| compound | space group | method | result |
|---|---|---|---|
| orthorhombic BiF₃OPb | #25 | r2SCAN+rVV10 | mass per unit volume 8.49 g cm⁻³; ΔE vs. competing phases 111 meV per atom; E_coh 4.05 eV per atom |
| monoclinic H₄Ni₂Pd₂Sc | #12 | DFT (r2SCAN) | formation energy -0.3 eV per atom |
| SrPtSb-type AsBaPt | - | isotropic Eliashberg theory in r2SCAN | superconducting critical temperature T_c (isotropic Migdal–Eliashberg, r2SCAN) 4.4 K |
| tetragonal B₂C₂La | #127 | a learned potential, Reuss's bound at 300 K, on a structure that the potential relaxed and DFT didn't | Reuss-averaged bulk modulus B_R at 300 K (ML potential) 154.5 GPa |